{"formula": "beta-Sn", "case": "-2.4% (001) biaxial strain", "xc": "GGA-PBEsol", "strain normal to the (001) plane [%]": 1.469}
{"formula": "ordered AlP0.5As0.5", "sg": "P-4m2", "case": "+2% (001) biaxial strain", "xc": "GGA-PBEsol", "strain normal to the (001) plane [%]": -2.093}
{"formula": "Al2InP2As", "sg": "I-4m2", "case": "+1.5% (001) biaxial strain", "xc": "GGA-PBEsol", "strain normal to the (001) plane [%]": -1.626}
{"formula": "InLiO2", "sg": "I41/amd", "case": "-1% (001) biaxial strain", "xc": "GGA-PBEsol", "strain normal to the (001) plane [%]": 1.753}